Relaxed structures from a DFT study of Ga on Ge's site next to S on Ge's site in Ge (Fd-3m)

They can include metastable forms and reference structures, such as a clean host or a free molecule. Learned potentials proposed many of the starting structures, and made any amorphous part.

A periodic cell (GaGe214S, charge -1), relaxed in HSE06:
216
Lattice="-16.9712 0.0001 0 -0.0001 16.9732 0 0 0 -16.9735" pbc="T T T"
Ge -16.26 0.693 -16.269
Ge -10.606 0.705 -16.266
Ge -4.946 0.707 -16.262
Ge -13.433 3.533 -16.269
Ge -7.771 3.536 -16.269
Ge -2.109 3.506 -16.297
Ge -16.259 6.354 -16.285
Ge -10.597 6.364 -16.269
Ge -4.943 6.368 -16.265
Ge -13.408 9.189 -16.294
Ge -2.115 9.189 -16.26
Ge -10.608 12.019 -16.258
Ge -4.961 12.024 -16.27
Ge -13.436 14.841 -16.265
Ge -2.117 14.836 -16.252
Ge -7.78 14.852 -16.26
Ge -7.759 9.195 -16.248
Ge -16.268 12.016 -16.247
Ge -12.019 2.118 -14.851
Ge -0.704 2.106 -14.859
Ge -14.845 4.948 -14.857
Ge -3.532 4.906 -14.899
Ge -9.18 4.952 -14.853
Ge -12.011 7.777 -14.858
Ge -0.677 7.773 -14.866
Ge -14.818 10.584 -14.884
Ge -3.531 10.628 -14.863
Ge -6.364 2.121 -14.848
Ge -6.327 7.787 -14.815
Ge -9.183 10.61 -14.842
Ge -12.029 13.43 -14.84
Ge -6.364 13.441 -14.844
Ge -0.735 13.402 -14.812
Ge -14.854 16.246 -14.847
Ge -9.196 16.265 -14.847
Ge -3.538 16.257 -14.847
Ge -2.095 6.297 -13.513
Ge -16.23 9.194 -13.472
Ge -13.433 0.693 -13.442
Ge -7.781 0.709 -13.435
Ge -2.12 0.698 -13.437
Ge -16.254 3.517 -13.448
Ge -10.595 3.533 -13.442
Ge -4.944 3.537 -13.44
Ge -13.417 6.353 -13.442
Ge -7.773 6.374 -13.432
Ge -10.605 9.195 -13.436
Ge -4.922 9.25 -13.395
Ge -13.455 12.016 -13.433
Ge -7.767 12.021 -13.422
Ge -2.169 11.998 -13.381
Ge -16.273 14.832 -13.428
Ge -10.608 14.846 -13.434
Ge -4.957 14.855 -13.422
Ge -3.518 7.678 -12.093
Ge -14.836 7.773 -12.054
Ga -0.653 10.608 -12.078
Ge -14.843 2.106 -12.026
Ge -9.184 2.128 -12.021
Ge -3.537 2.115 -12.025
Ge -12.005 4.943 -12.028
Ge -0.694 4.931 -12.036
Ge -6.34 4.976 -12.022
Ge -9.187 7.789 -12.017
Ge -12.025 10.61 -12.023
Ge -6.339 10.658 -11.967
Ge -14.89 13.402 -11.995
Ge -9.191 13.439 -12.017
Ge -3.584 13.428 -11.993
Ge -12.024 16.257 -12.018
Ge -6.374 16.27 -12.019
Ge -0.714 16.254 -12.016
S -1.545 8.536 -11.185
Ge -16.264 0.699 -10.61
Ge -10.601 0.704 -10.61
Ge -4.95 0.703 -10.605
Ge -13.404 3.506 -10.621
Ge -2.113 3.526 -10.617
Ge -7.764 3.55 -10.609
Ge -16.188 6.297 -10.635
Ge -10.603 6.368 -10.609
Ge -4.946 6.39 -10.556
Ge -13.442 9.189 -10.615
Ge -7.765 9.201 -10.606
Ge -16.321 11.998 -10.561
Ge -10.608 12.021 -10.606
Ge -13.45 14.836 -10.613
Ge -2.125 14.831 -10.605
Ge -7.784 14.858 -10.598
Ge -4.909 12.004 -10.494
Ge -3.345 10.447 -9.385
Ge -12.006 2.11 -9.192
Ge -6.364 2.121 -9.194
Ge -0.705 2.115 -9.193
Ge -14.802 4.906 -9.197
Ge -3.534 4.93 -9.196
Ge -9.181 4.963 -9.193
Ge -0.637 7.677 -9.212
Ge -12.021 7.785 -9.198
Ge -14.839 10.628 -9.199
Ge -9.186 10.614 -9.191
Ge -12.025 13.437 -9.193
Ge -6.373 13.449 -9.189
Ge -14.855 16.257 -9.191
Ge -9.197 16.269 -9.191
Ge -3.536 16.256 -9.194
Ge -6.341 7.839 -9.148
Ge -0.737 13.428 -9.146
Ge -13.44 0.707 -7.784
Ge -7.785 0.714 -7.777
Ge -2.125 0.703 -7.78
Ge -16.262 3.537 -7.786
Ge -10.604 3.546 -7.784
Ge -4.956 3.534 -7.773
Ge -13.437 6.368 -7.786
Ge -7.766 6.384 -7.782
Ge -2.174 6.39 -7.784
Ge -10.605 9.198 -7.781
Ge -16.307 9.251 -7.808
Ge -4.904 9.329 -7.826
Ge -13.432 12.024 -7.769
Ge -7.782 12.037 -7.769
Ge -2.236 12.005 -7.821
Ge -16.28 14.855 -7.773
Ge -10.615 14.856 -7.778
Ge -4.962 14.858 -7.768
Ge -14.854 2.121 -6.365
Ge -9.196 2.131 -6.364
Ge -3.536 2.121 -6.365
Ge -12.021 4.959 -6.367
Ge -6.365 4.961 -6.365
Ge -0.709 4.975 -6.389
Ge -14.887 7.787 -6.402
Ge -9.189 7.787 -6.363
Ge -3.582 7.839 -6.388
Ge -12.018 10.611 -6.362
Ge -6.369 10.616 -6.36
Ge -0.763 10.658 -6.39
Ge -14.858 13.441 -6.365
Ge -9.204 13.442 -6.36
Ge -3.541 13.449 -6.356
Ge -12.029 16.269 -6.363
Ge -6.369 16.278 -6.361
Ge -0.711 16.27 -6.355
Ge -10.609 0.709 -4.951
Ge -13.433 3.536 -4.958
Ge -7.778 3.543 -4.951
Ge -2.121 3.55 -4.965
Ge -16.27 6.374 -4.956
Ge -10.604 6.37 -4.954
Ge -4.947 6.384 -4.963
Ge -13.454 9.195 -4.971
Ge -2.124 9.201 -4.964
Ge -16.279 12.021 -4.962
Ge -16.266 0.709 -4.948
Ge -4.952 0.714 -4.944
Ge -7.78 9.207 -4.95
Ge -10.612 12.026 -4.942
Ge -4.961 12.037 -4.947
Ge -13.442 14.852 -4.949
Ge -7.782 14.855 -4.948
Ge -2.132 14.858 -4.945
Ge -12.023 2.123 -3.537
Ge -6.366 2.131 -3.533
Ge -0.709 2.128 -3.545
Ge -14.848 4.952 -3.549
Ge -9.193 4.956 -3.536
Ge -3.536 4.963 -3.548
Ge -12.028 7.783 -3.548
Ge -6.366 7.787 -3.54
Ge -0.714 7.789 -3.542
Ge -14.86 10.61 -3.546
Ge -9.193 10.612 -3.536
Ge -3.539 10.614 -3.543
Ge -12.03 13.439 -3.531
Ge -6.369 13.442 -3.525
Ge -0.713 13.439 -3.538
Ge -14.855 16.265 -3.533
Ge -9.195 16.268 -3.534
Ge -3.539 16.269 -3.532
Ge -13.436 0.705 -2.122
Ge -7.778 0.709 -2.12
Ge -2.12 0.704 -2.128
Ge -16.26 3.533 -2.133
Ge -10.605 3.537 -2.123
Ge -4.945 3.546 -2.125
Ge -13.433 6.364 -2.132
Ge -7.775 6.37 -2.124
Ge -2.121 6.368 -2.126
Ge -16.266 9.196 -2.123
Ge -10.6 9.195 -2.129
Ge -4.949 9.198 -2.124
Ge -13.444 12.019 -2.121
Ge -7.787 12.026 -2.117
Ge -2.124 12.021 -2.121
Ge -16.267 14.847 -2.121
Ge -10.61 14.852 -2.119
Ge -4.952 14.856 -2.114
Ge -14.85 2.118 -0.709
Ge -9.192 2.123 -0.706
Ge -3.538 2.11 -0.723
Ge -0.702 4.943 -0.723
Ge -12.019 4.951 -0.71
Ge -6.363 4.959 -0.708
Ge -14.844 7.777 -0.717
Ge -9.181 7.783 -0.701
Ge -3.532 7.785 -0.708
Ge -12.007 10.609 -0.722
Ge -6.368 10.611 -0.71
Ge -0.707 10.61 -0.703
Ge -14.862 13.43 -0.7
Ge -9.198 13.439 -0.699
Ge -3.537 13.437 -0.704
Ge -12.025 16.263 -0.704
Ge -6.366 16.269 -0.7
Ge -0.712 16.257 -0.705

A periodic cell (GaGe214S, net moment 1 μB), relaxed in HSE06:
216
Lattice="-16.9712 0.0001 0 -0.0001 16.9732 0 0 0 -16.9735" pbc="T T T"
Ge -16.264 0.701 -16.264
Ge -10.608 0.706 -16.267
Ge -4.949 0.709 -16.269
Ge -13.434 3.532 -16.268
Ge -7.778 3.537 -16.268
Ge -2.119 3.536 -16.266
Ge -16.26 6.352 -16.283
Ge -10.605 6.366 -16.269
Ge -4.948 6.367 -16.267
Ge -13.445 9.196 -16.256
Ge -7.778 9.196 -16.266
Ge -2.121 9.195 -16.265
Ge -10.614 12.023 -16.264
Ge -4.963 12.027 -16.283
Ge -13.439 14.848 -16.263
Ge -2.119 14.842 -16.256
Ge -7.783 14.853 -16.268
Ge -16.27 12.017 -16.247
Ge -12.023 2.117 -14.851
Ge -6.366 2.121 -14.854
Ge -0.707 2.119 -14.854
Ge -14.845 4.949 -14.856
Ge -9.194 4.949 -14.854
Ge -12.02 7.779 -14.856
Ge -0.682 7.777 -14.874
Ge -9.196 10.609 -14.854
Ge -3.538 10.633 -14.874
Ge -6.366 13.441 -14.856
Ge -9.197 16.265 -14.851
Ge -3.537 16.268 -14.856
Ge -3.539 4.953 -14.849
Ge -6.362 7.776 -14.849
Ge -14.875 10.586 -14.826
Ge -12.033 13.43 -14.845
Ge -0.73 13.412 -14.827
Ge -14.857 16.255 -14.845
Ge -2.087 6.364 -13.458
Ge -4.951 9.229 -13.458
Ge -13.438 0.701 -13.437
Ge -7.784 0.71 -13.439
Ge -2.12 0.704 -13.439
Ge -16.258 3.531 -13.444
Ge -10.604 3.531 -13.439
Ge -4.949 3.534 -13.438
Ge -13.419 6.352 -13.442
Ge -7.78 6.366 -13.438
Ge -16.295 9.167 -13.407
Ge -10.61 9.196 -13.439
Ge -13.455 12.017 -13.431
Ge -7.784 12.029 -13.444
Ge -2.148 11.992 -13.407
Ge -16.27 14.832 -13.431
Ge -10.614 14.849 -13.437
Ge -4.963 14.868 -13.442
Ge -3.566 7.749 -12.08
Ge -14.848 2.119 -12.023
Ge -9.192 2.123 -12.022
Ge -3.536 2.118 -12.026
Ge -12.013 4.943 -12.024
Ge -0.704 4.939 -12.026
Ge -6.36 4.955 -12.031
Ge -14.827 7.777 -12.048
Ge -9.197 7.779 -12.026
Ge -12.025 10.61 -12.025
Ge -6.375 10.612 -12.026
Ga -0.715 10.601 -12.015
Ge -14.875 13.412 -12
Ge -9.196 13.439 -12.023
Ge -3.538 13.46 -12.048
Ge -12.027 16.261 -12.019
Ge -6.372 16.274 -12.024
Ge -0.705 16.262 -12.025
Ge -16.263 0.704 -10.61
Ge -10.608 0.706 -10.609
Ge -4.951 0.707 -10.609
Ge -13.435 3.536 -10.61
Ge -7.775 3.54 -10.608
Ge -2.119 3.529 -10.611
Ge -16.244 6.364 -10.643
Ge -10.608 6.364 -10.609
Ge -4.948 6.367 -10.599
S -2.166 9.149 -10.564
Ge -13.437 9.195 -10.609
Ge -7.786 9.197 -10.611
Ge -16.295 11.992 -10.582
Ge -10.61 12.024 -10.61
Ge -4.952 12.043 -10.643
Ge -13.445 14.842 -10.611
Ge -7.778 14.852 -10.611
Ge -2.121 14.85 -10.609
Ge -12.02 2.124 -9.194
Ge -6.363 2.123 -9.195
Ge -0.704 2.118 -9.194
Ge -3.531 4.944 -9.198
Ge -14.853 4.953 -9.191
Ge -9.191 4.952 -9.195
Ge -0.65 7.749 -9.164
Ge -12.022 7.782 -9.196
Ge -6.371 7.784 -9.198
Ge -14.827 10.633 -9.192
Ge -9.197 10.611 -9.194
Ge -3.566 10.665 -9.164
Ge -12.02 13.441 -9.193
Ge -6.362 13.434 -9.191
Ge -0.682 13.46 -9.192
Ge -14.846 16.268 -9.193
Ge -9.191 16.267 -9.194
Ge -3.533 16.266 -9.196
Ge -13.432 0.709 -7.78
Ge -7.777 0.709 -7.781
Ge -2.121 0.707 -7.779
Ge -16.263 3.534 -7.781
Ge -10.605 3.538 -7.781
Ge -4.951 3.537 -7.779
Ge -13.435 6.367 -7.782
Ge -7.778 6.364 -7.779
Ge -2.131 6.367 -7.781
Ge -16.244 9.229 -7.778
Ge -10.608 9.194 -7.779
Ge -4.948 9.184 -7.781
Ge -13.419 12.027 -7.766
Ge -7.78 12.024 -7.781
Ge -2.087 12.043 -7.778
Ge -16.26 14.868 -7.766
Ge -10.605 14.855 -7.78
Ge -4.948 14.852 -7.782
Ge -14.848 2.121 -6.364
Ge -9.192 2.122 -6.366
Ge -3.534 2.123 -6.367
Ge -12.02 4.952 -6.366
Ge -6.364 4.951 -6.366
Ge -0.699 4.955 -6.37
Ge -14.853 7.776 -6.367
Ge -9.191 7.781 -6.367
Ge -3.531 7.784 -6.358
Ge -12.013 10.61 -6.357
Ge -6.36 10.616 -6.37
Ge -0.704 10.611 -6.354
Ge -14.846 13.442 -6.364
Ge -9.194 13.439 -6.364
Ge -3.539 13.434 -6.367
Ge -12.021 16.267 -6.364
Ge -6.363 16.267 -6.366
Ge -0.706 16.274 -6.357
Ge -10.606 0.708 -4.951
Ge -4.949 0.709 -4.952
Ge -13.434 3.537 -4.951
Ge -7.778 3.536 -4.951
Ge -2.121 3.539 -4.954
Ge -10.605 6.366 -4.952
Ge -4.951 6.364 -4.951
Ge -13.435 9.196 -4.951
Ge -7.775 9.194 -4.954
Ge -7.778 14.853 -4.951
Ge -2.119 14.852 -4.951
Ge -16.263 0.71 -4.945
Ge -16.263 6.367 -4.949
Ge -2.119 9.197 -4.943
Ge -16.258 12.029 -4.946
Ge -10.604 12.024 -4.945
Ge -4.949 12.024 -4.949
Ge -13.434 14.853 -4.946
Ge -12.021 2.121 -3.536
Ge -6.364 2.122 -3.537
Ge -0.708 2.123 -3.537
Ge -14.848 4.949 -3.535
Ge -9.192 4.951 -3.537
Ge -3.534 4.952 -3.537
Ge -12.02 7.78 -3.538
Ge -6.363 7.781 -3.537
Ge -0.704 7.779 -3.532
Ge -14.848 10.609 -3.533
Ge -9.192 10.608 -3.537
Ge -3.536 10.611 -3.532
Ge -12.023 13.436 -3.532
Ge -6.366 13.439 -3.535
Ge -0.707 13.439 -3.533
Ge -14.851 16.265 -3.532
Ge -9.193 16.266 -3.536
Ge -3.536 16.267 -3.538
Ge -13.435 0.706 -2.12
Ge -7.778 0.708 -2.122
Ge -2.12 0.706 -2.12
Ge -16.263 3.531 -2.125
Ge -10.606 3.536 -2.122
Ge -4.949 3.538 -2.123
Ge -13.433 6.366 -2.124
Ge -7.777 6.366 -2.123
Ge -2.121 6.364 -2.121
Ge -16.263 9.196 -2.119
Ge -10.608 9.195 -2.12
Ge -4.951 9.194 -2.121
Ge -13.438 12.023 -2.115
Ge -7.784 12.024 -2.125
Ge -2.12 12.024 -2.119
Ge -16.264 14.849 -2.115
Ge -10.608 14.852 -2.12
Ge -4.949 14.855 -2.124
Ge -14.851 2.117 -0.706
Ge -9.193 2.121 -0.707
Ge -3.536 2.124 -0.709
Ge -12.021 4.949 -0.708
Ge -0.706 4.942 -0.715
Ge -6.363 4.952 -0.708
Ge -14.846 7.779 -0.709
Ge -9.191 7.78 -0.709
Ge -3.533 7.782 -0.707
Ge -12.027 10.605 -0.702
Ge -6.372 10.61 -0.715
Ge -0.705 10.61 -0.703
Ge -14.857 13.43 -0.696
Ge -9.197 13.436 -0.706
Ge -3.536 13.441 -0.709
Ge -12.024 16.263 -0.705
Ge -6.366 16.267 -0.708
Ge -0.711 16.261 -0.702

A periodic cell (GaGe214S, charge +1), relaxed in HSE06:
216
Lattice="-16.9712 0.0001 0 -0.0001 16.9732 0 0 0 -16.9735" pbc="T T T"
Ge -16.255 0.718 -16.257
Ge -10.605 0.709 -16.266
Ge -4.949 0.711 -16.268
Ge -13.434 3.538 -16.266
Ge -7.78 3.535 -16.267
Ge -2.121 3.538 -16.265
Ge -4.956 6.349 -16.252
Ge -16.267 6.362 -16.269
Ge -10.608 6.364 -16.267
Ge -13.432 9.195 -16.268
Ge -7.795 9.188 -16.252
Ge -2.171 9.187 -16.273
Ge -10.605 12.023 -16.265
Ge -4.957 11.974 -16.273
Ge -16.255 12.06 -16.257
Ge -7.782 14.849 -16.269
Ge -13.425 14.861 -16.257
Ge -2.084 14.861 -16.257
Ge -12.02 2.124 -14.851
Ge -6.367 2.123 -14.85
Ge -0.708 2.125 -14.85
Ge -9.194 4.95 -14.851
Ge -14.849 4.951 -14.851
Ge -12.02 7.777 -14.85
Ge -0.7 7.792 -14.865
Ge -14.853 10.598 -14.855
Ge -12.018 13.437 -14.85
Ge -6.352 13.445 -14.865
Ge -9.192 16.267 -14.851
Ge -3.547 16.263 -14.855
Ge -3.537 4.944 -14.845
Ge -6.369 7.774 -14.85
Ge -9.2 10.607 -14.845
Ge -3.539 10.605 -14.829
Ge -0.705 13.44 -14.826
Ge -14.846 16.27 -14.848
Ge -13.432 0.71 -13.434
Ge -7.779 0.708 -13.436
Ge -2.118 0.703 -13.442
Ge -16.264 3.538 -13.436
Ge -10.607 3.537 -13.436
Ge -4.951 3.533 -13.433
Ge -13.435 6.364 -13.437
Ge -7.781 6.363 -13.434
Ge -2.126 6.373 -13.445
Ge -16.266 9.195 -13.433
Ge -10.61 9.193 -13.433
Ge -4.96 9.184 -13.428
Ge -13.44 12.027 -13.442
Ge -7.77 12.019 -13.445
Ge -2.123 12.022 -13.423
Ge -4.95 14.85 -13.433
Ge -16.255 14.861 -13.427
Ge -10.606 14.852 -13.436
Ge -14.849 2.124 -12.021
Ge -9.193 2.123 -12.022
Ge -3.536 2.118 -12.027
Ge -12.02 4.951 -12.022
Ge -6.365 4.95 -12.02
Ge -0.707 4.955 -12.027
Ge -14.848 7.777 -12.022
Ge -9.193 7.779 -12.02
Ge -3.536 7.778 -12.019
Ge -12.025 10.608 -12.027
Ge -6.366 10.608 -12.019
Ge -0.706 10.606 -12.015
Ge -14.849 13.437 -12.019
Ge -9.188 13.438 -12.027
Ge -3.539 13.438 -12.015
Ge -12.02 16.267 -12.021
Ge -6.367 16.268 -12.022
Ge -0.708 16.267 -12.019
Ge -16.264 0.708 -10.607
Ge -10.607 0.708 -10.608
Ge -4.951 0.712 -10.611
Ge -13.435 3.537 -10.608
Ge -7.779 3.537 -10.607
Ge -2.122 3.535 -10.61
Ge -16.265 6.364 -10.609
Ge -10.606 6.364 -10.607
Ge -4.951 6.365 -10.604
Ge -13.431 9.193 -10.611
Ge -7.779 9.193 -10.604
Ge -2.123 9.192 -10.604
Ge -16.263 12.023 -10.606
Ge -10.609 12.022 -10.61
Ge -4.952 12.021 -10.604
Ge -13.435 14.852 -10.607
Ge -7.78 14.851 -10.609
Ge -2.121 14.853 -10.606
Ge -12.02 2.123 -9.194
Ge -6.365 2.125 -9.194
Ge -0.707 2.117 -9.189
Ge -14.849 4.95 -9.195
Ge -9.191 4.952 -9.192
Ge -3.534 4.952 -9.192
Ge -12.018 7.779 -9.194
Ge -6.36 7.784 -9.187
Ge -0.707 7.775 -9.195
Ge -14.843 10.607 -9.201
Ge -9.191 10.61 -9.192
Ge -3.539 10.606 -9.191
Ge -12.026 13.438 -9.189
Ge -6.368 13.437 -9.195
Ge -0.71 13.434 -9.194
Ge -14.849 16.267 -9.193
Ge -9.194 16.267 -9.195
Ge -3.537 16.273 -9.201
Ge -13.435 0.708 -7.78
Ge -7.781 0.711 -7.782
Ge -2.126 0.699 -7.771
Ge -16.265 3.535 -7.781
Ge -10.606 3.537 -7.78
Ge -4.951 3.54 -7.78
Ge -13.432 6.363 -7.782
Ge -7.777 6.366 -7.778
Ge -2.124 6.37 -7.775
Ge -16.25 9.188 -7.796
Ge -10.603 9.193 -7.78
Ge -4.947 9.197 -7.767
Ge -13.444 12.019 -7.771
Ge -7.774 12.02 -7.775
Ge -2.123 12.021 -7.78
Ge -16.267 14.849 -7.783
Ge -10.608 14.851 -7.781
Ge -4.956 14.866 -7.796
Ge -14.848 2.123 -6.367
Ge -9.193 2.125 -6.366
Ge -3.536 2.126 -6.366
Ge -0.708 4.95 -6.369
Ge -12.018 4.95 -6.366
Ge -6.36 4.958 -6.361
Ge -14.848 7.774 -6.37
Ge -9.186 7.783 -6.361
Ge -12.017 10.608 -6.366
Ge -0.709 10.581 -6.391
Ge -14.863 13.445 -6.353
Ge -9.194 13.437 -6.369
Ge -3.563 13.436 -6.391
Ge -12.021 16.268 -6.367
Ge -6.369 16.268 -6.37
Ge -0.7 16.253 -6.353
Ge -3.521 7.795 -6.35
Ge -6.349 10.623 -6.35
Ge -16.266 0.711 -4.95
Ge -10.61 0.712 -4.951
Ge -4.96 0.716 -4.96
Ge -13.431 3.533 -4.951
Ge -7.779 3.54 -4.952
Ge -2.123 3.54 -4.952
Ge -16.25 6.349 -4.956
Ge -10.603 6.365 -4.952
Ge -13.427 9.184 -4.96
Ge -16.272 11.974 -4.957
Ge -10.603 12.021 -4.952
Ge -13.432 14.85 -4.95
Ge -2.171 14.844 -4.957
Ge -7.795 14.866 -4.956
Ge -4.947 6.378 -4.948
Ge -7.766 9.197 -4.948
Ge -2.094 9.209 -4.935
Ge -4.935 12.05 -4.935
Ge -0.709 7.753 -3.564
Ga -3.566 10.578 -3.567
Ge -6.39 13.436 -3.564
Ge -0.677 13.468 -3.554
Ge -12.025 2.118 -3.537
Ge -6.366 2.126 -3.536
Ge -0.706 2.129 -3.539
Ge -14.843 4.944 -3.538
Ge -9.191 4.952 -3.535
Ge -3.538 4.954 -3.539
Ge -12.017 7.778 -3.536
Ge -6.349 7.795 -3.522
Ge -14.827 10.605 -3.539
Ge -9.19 10.606 -3.539
Ge -12.014 13.438 -3.539
Ge -14.853 16.263 -3.547
Ge -9.2 16.273 -3.538
Ge -3.539 16.289 -3.539
Ge -16.271 9.187 -2.171
Ge -4.957 14.845 -2.171
Ge -13.44 0.703 -2.118
Ge -7.77 0.699 -2.126
Ge -2.123 0.721 -2.123
Ge -16.263 3.538 -2.121
Ge -10.608 3.535 -2.122
Ge -4.951 3.54 -2.123
Ge -13.444 6.373 -2.126
Ge -7.774 6.37 -2.124
Ge -2.123 6.364 -2.123
Ge -10.603 9.192 -2.123
Ge -4.934 9.21 -2.094
Ge -13.422 12.022 -2.123
Ge -7.779 12.021 -2.123
S -2.083 12.062 -2.082
Ge -16.255 14.861 -2.084
Ge -10.605 14.853 -2.121
Ge -14.848 2.126 -0.708
Ge -9.188 2.117 -0.707
Ge -3.538 2.129 -0.706
Ge -6.368 4.95 -0.707
Ge -0.71 4.95 -0.71
Ge -12.026 4.955 -0.707
Ge -14.863 7.792 -0.699
Ge -9.194 7.775 -0.707
Ge -3.563 7.753 -0.709
Ge -12.014 10.606 -0.706
Ge -6.39 10.581 -0.709
Ge -0.677 10.59 -0.676
Ge -14.824 13.44 -0.705
Ge -9.193 13.434 -0.71
Ge -3.554 13.468 -0.676
Ge -12.018 16.268 -0.708
Ge -6.352 16.253 -0.699
Ge -0.705 16.292 -0.704
